Calculated properties

Q: What does HSE06-D3(BJ)//r2SCAN+rVV10 give for the reaction O-SiHMe(OEt)* + H2O → O-SiHMe(OH)* + EtOH (co-reactant's ligand exchange; following O-H* + SiHMe(OEt)2 → O-SiHMe(OEt)* + EtOH; the grafted Si is bonded to one O of the surface) on amorphous SiO$_2$ with 4.1 OH/nm² (1.45 nm² surface cell) (remark: r2SCAN+rVV10 missed its lab check on barriers; one patch of a glass that a learned potential made)?
A: The forward reaction barrier from the adsorbed state is 0.99 eV, the apparent activation energy (TS relative to the separated reactants) is 0.52 eV and the E$_b$,rev referenced to the adsorbed products is 0.75 eV.

Q: What does optB88-vdW//r2SCAN+rVV10 give for the reaction C6H6N* + H2O → aniline + OH* at a full inhibitor layer of aniline (bound by aniline → C6H6N* + ½ H2; 2.6 per nm²) on bare (110) face of molybdenum (1.54 nm² supercell) (remark: r2SCAN+rVV10 missed its lab check on layers' densities and losses)?
A: The transition-state energy relative to the adsorbed state is 1.35 eV, the apparent barrier (transition state vs. separated reactants) is 1.07 eV, the reaction energy from the separated reactants to the adsorbed products is 0.59 eV, the reaction energy between isolated reactants and isolated products is 1.59 eV, the reaction energy from the separated reactants to the separated products, with the surface annealed is 1.01 eV and the energy of desorption of the volatile product is 1.01 eV.

Q: What does HSE06-D3(BJ)//r2SCAN+rVV10 give for the reaction O-H* + SiMe3(OMe) → O-SiMe3* + MeOH (first ligand exchange) on α-phase Al$_2$O$_3$(0001) surface after hydroxylation, with an areal density of bridging OH of 15.3 nm⁻² (1.37 nm² surface cell) (remark: r2SCAN+rVV10 missed its lab check on barriers)?
A: The forward reaction barrier from the adsorbed state is 1.59 eV, the apparent activation energy (TS relative to the separated reactants) is 0.79 eV, the reverse barrier from an intermediate is 0.20 eV and the max(E$_j$ − E$_i$) over all states i and later states j of the reaction path, including the desorbed state is 2.24 eV.

Task: estimate the rev-vdW-DF2//r2SCAN+rVV10 result for the reaction Mo(CO)6 → Mo(CO)5* + CO on 4H-SiC(0001) surface with one OH group bonded to each topmost Si (0.98 nm² supercell) (remark: r2SCAN+rVV10 missed its lab check on barriers; on the hexagonally stacked one of this polytype's two terraces).
Answer: transition-state energy relative to the adsorbed state 1.51 eV and apparent barrier (transition state vs. separated reactants) 1.20 eV

Task: estimate the rev-vdW-DF2//r2SCAN+rVV10 result for the reaction MoOCl3* + H2 → MoHCl3(OH)* (with further changes of bonds) on amorphous HfO$_2$ surface with 6.7 OH groups per nm² following the reaction MoOCl$_4$ → MoOCl$_3$* + Cl* (1.19 nm² supercell) (remark: not checked against measurements; one patch of a glass that a learned potential made; other bonds change too; the precursor's own reaction is doubtful; the reference surface relaxed to a lower form).
Answer: transition-state energy relative to the adsorbed state 1.79 eV, apparent barrier (transition state vs. separated reactants) 1.76 eV and reaction energy before product desorption, relative to the separated reactants, with the surface annealed 0.22 eV

Q: What does r2SCAN+rVV10 give for the reaction GeH2* → Ge* + H2(g) (elimination from an adsorbed fragment; the group's H leaves with one of its own H atoms) bridging the two atoms of one dimer (Ge and Ge) on otherwise clean Ge(001)-2×1 (2.56 nm² cell) (remark: not checked against measurements; the surface rearranged as it relaxed)?
A: The barrier height is 1.10 eV and the E$_b$,rev referenced to the adsorbed products is 0.49 eV.

Q: What does rev-vdW-DF2//r2SCAN+rVV10 give for the etch step (*Si)2(*SiH)GeH + HF(g) → (*Si)(*SiH)GeHF + *SiH (HF breaking the Ge-Si back bond) on Si0.5Ge0.5(100)-(2×1), with one H on each dimer atom (at a site where one Ge atom starts bonded to H at 1.54, Si at 2.40, Si at 2.41, Si at 2.44 Å, 1.22 nm² cell) (remark: r2SCAN+rVV10 missed its lab check on barriers; a lower path may exist; one random arrangement of the alloy)?
A: The intrinsic barrier from the adsorbed state is 1.71 eV, the energy of the transition state relative to the isolated reactants is 1.52 eV, the backward reaction barrier is 1.23 eV and the overall energy barrier (largest energy rise from any state to any later state) is 1.71 eV.

Task: estimate the HSE06-D3(BJ)//r2SCAN+rVV10 result for the reaction Si2H6(g) → SiH3* + SiH3* (dissociative adsorption) at the two atoms of one dimer (bare Si and bare Si) on Si(001)-(2×1) with all other surface sites capped by Br (2.36 nm² surface cell) (remark: r2SCAN+rVV10 missed its lab check on barriers).
Answer: forward reaction barrier from the adsorbed state 0.72 eV, apparent activation energy (TS relative to the separated reactants) -0.08 eV, backward reaction barrier 2.68 eV and overall activation energy, largest rise from any state to a later one 0.72 eV

Task: estimate the HSE06-D3(BJ)//r2SCAN+rVV10 result for the reaction N-H* + Hf(OtBu)4 → N-Hf(OtBu)3* + tBuOH (Hf(OtBu)4 = tetrakis(tert-butoxo)hafnium) at a full inhibitor layer of acetylacetone (enol) (bound by Hacac + NH2* → C5H7O2* + NH3; 3.4 per nm²) on amorphous Si3N4 with 4.3 NH2 and 4.3 NH per nm² (1.16 nm² cell) (remark: not checked against measurements; crowded by its periodic images; from a constrained structure, not a true saddle; its edge-sharing tetrahedra may be unusually reactive; one patch of a glass that a learned potential made; other bonds change too; the slab has a lower form).
Answer: transition-state energy relative to the adsorbed state 8.56 eV

Q: What does ωB97M-V//r2SCAN+rVV10 give for the reaction Ru(tmm)(CO)3 → Ru(tmm)(CO)2* + CO (Ru(tmm)(CO)3 = tricarbonyl(trimethylenemethane)ruthenium) on hydroxylated (-111) surface of monoclinic ZrO$_2$, with 4.5 bridging OH groups per nm² (1.33 nm² supercell) (remark: r2SCAN+rVV10 missed its lab check on barriers)?
A: The transition-state energy relative to the adsorbed state is 1.51 eV and the apparent barrier (transition state vs. separated reactants) is 0.69 eV.

Task: estimate the optB88-vdW//r2SCAN+rVV10 result for the reaction pyrrole → C4H4N* + H* (by C-H scission) on bare (111) face of copper (0.88 nm² supercell) (remark: r2SCAN+rVV10 missed its lab check on barriers).
Answer: transition-state energy relative to the adsorbed state 1.55 eV and apparent barrier (transition state vs. separated reactants) 0.84 eV

Task: estimate the r2SCAN+rVV10 result for the reaction BH3(g) → BH2* + H* (dissociative adsorption) at the two atoms of one dimer (bare Si and bare Si) on clean Si$_{0.75}$Ge$_{0.25}$(001) surface with (2×1) periodicity (2.41 nm² surface cell) (remark: this method missed its lab check on barriers; one random arrangement of the alloy).
Answer: forward reaction barrier from the adsorbed state 0.09 eV, apparent activation energy (TS relative to the separated reactants) -2.09 eV and backward reaction barrier 0.02 eV

Q: What does rev-vdW-DF2//r2SCAN+rVV10 give for the ligand transfer F* + AlCl(CH3)2 → Cl* + AlF(CH3)2, which hands Cl to a top Zn atom (originally bonded to 5 F) on ZnF$_2$(110) slab (1.65 nm² surface cell) (remark: r2SCAN+rVV10 missed its lab check on barriers; a higher saddle may lie on the way; a lower path may exist)?
A: The intrinsic barrier from the adsorbed state is 0.34 eV, the energy of the transition state relative to the isolated reactants is -1.39 eV and the reverse barrier height referenced to the adsorbed products is 0.06 eV.

Task: estimate the RPBE//r2SCAN+rVV10 result for the reaction Cl* + H* → HCl(g) (recombinative desorption) at a threefold atom at the trench's edge and the dimer atom that it bears (Ga-Cl and As-H) on otherwise clean GaAs(001)-β2(2×4) (2.55 nm² cell) (remark: r2SCAN+rVV10 missed its lab check on barriers).
Answer: barrier height 1.12 eV, E$_b$,rev referenced to the adsorbed products 0.25 eV and max(E$_j$ − E$_i$) over all states i and later states j of the reaction path, including the desorbed state 1.12 eV

Task: estimate the HSE06-D3(BJ)//r2SCAN+rVV10 result for the reaction SiCl2(g) + H* → SiHCl2* (insertion in a surface bond) at a surface Sn atom next to Ge on Ge(001)-(2×1)-H surface (2.56 nm² surface cell) (remark: not checked against measurements).
Answer: forward reaction barrier from the adsorbed state 0.51 eV, apparent activation energy (TS relative to the separated reactants) -0.44 eV and backward reaction barrier 1.90 eV

Q: What does r2SCAN+rVV10 give for the reaction C4H11OSi* → CH3* + C3H8OSi* at a full inhibitor layer of methoxytrimethylsilane (bound by SiMe3(OMe) → SiC4H11O* + ½ H2; 2.7 per nm²) on bare (110) face of tungsten (1.48 nm² supercell) (remark: this method missed its lab check on layers' densities and losses; other bonds change too; some of the layer's molecules broke further as it was packed)?
A: The activation energy E$_a$ is 1.12 eV.

Q: What does optB88-vdW//r2SCAN+rVV10 give for the reaction Mo(NMe2)4 → C8H23MoN4* + H* (by C-H scission; Mo(NMe2)4 = tetrakis(dimethylamido)molybdenum) on clean C54-TiSi$_2$(001) surface (1.57 nm² supercell) (remark: r2SCAN+rVV10 missed its lab check on barriers; other bonds change too; the slab has a lower form)?
A: The transition-state energy relative to the adsorbed state is 0.75 eV and the apparent barrier (transition state vs. separated reactants) is -3.50 eV.

Task: estimate the rev-vdW-DF2//r2SCAN+rVV10 result for the reaction N-H* + SiH3(NiPr2) → N-SiH3* + HNiPr2 (first ligand exchange) on AlN(10-10) passivated with NH$_2$ on Al and H on N, one on each top-layer atom (0.93 nm² surface cell) (remark: r2SCAN+rVV10 missed its lab check on barriers; a higher saddle may lie on the way).
Answer: forward reaction barrier from the adsorbed state 0.88 eV, apparent activation energy (TS relative to the separated reactants) 0.41 eV, E$_b$,rev referenced to the adsorbed products 0.84 eV and max(E$_j$ − E$_i$) over all states i and later states j of the reaction path, including the desorbed state 0.88 eV

Task: estimate the r2SCAN on r2SCAN+rVV10 geometries result for the reaction Hf-O + H2O → Hf-OH + H-O of one molecule with one Hf-O bond in HfSiO$_4$ (amorphous) (at the bond with the lowest TS energy found) (remark: barely checked against measurements; a learned potential made the glass; probably about 0.2 eV too low, to judge by coupled cluster on molecules; the search is unsure in glasses with a metal; the molecule may have easier ways to react; the attacked bond doesn't fully break).
Answer: E$_{act}$ with respect to the molecule's most favorable state next to the bond 0.47 eV